First-principles data

Crystal, Space group, Theory, Shear modulus [GPa], Young's modulus [GPa]
NaPd4Si4, "I422, tetragonal", r²SCAN, 40, 108